compound & space group & system & method & average distance from Cd to its 3 nearest neighbors [Å] \\
\hline
La$_2$ZnCdSi$_2$ & #44 & (1,1) superlattice & r2SCAN & 2.590 \\